Computed values

r2SCAN+rVV10 run on clean strained-Ge (001) surface (2×1, +1.5% in-plane strain), reaction PH3(g) → PH2* + H* (dissociative adsorption) at the two atoms of one dimer (bare Ge and bare Ge), slab model with a 2.64 nm² lateral cell finished: P-Ge distance at the transition state (a bond that the reaction forms) = 2.36 Å, H-Ge distance at the transition state (a bond that the reaction forms) = 1.95 Å, P-H distance at the transition state (a bond that the reaction breaks) = 1.64 Å, lower bound on the transition state's imaginary frequency = 882 cm-1
r2SCAN+rVV10 run on (001)-oriented silicon substrate with a clean 2×1 germanium cap three atomic layers thick, reaction PH3(g) → PH2* + H* (dissociative adsorption) at the two atoms of one dimer (bare Ge and bare Ge), slab model with a 2.36 nm² lateral cell finished: P-Ge distance at the transition state (a bond that the reaction forms) = 2.35 Å, H-Ge distance at the transition state (a bond that the reaction forms) = 1.92 Å, P-H distance at the transition state (a bond that the reaction breaks) = 1.66 Å, lower bound on the transition state's imaginary frequency = 894 cm-1
r2SCAN+rVV10 run on clean Ge(001)-2x1, reaction PH3(g) → PH2* + H* (dissociative adsorption; PH2 goes to the Ge atom and H to the Sn atom) at neighbouring atoms of two dimers in one row (bare Ge and bare Sn), slab model with a 2.56 nm² lateral cell finished: P-Ge distance at the transition state (a bond that the reaction forms) = 2.35 Å, H-Sn distance at the transition state (a bond that the reaction forms) = 1.92 Å, P-H distance at the transition state (a bond that the reaction breaks) = 1.91 Å, lower bound on the transition state's imaginary frequency = 746 cm-1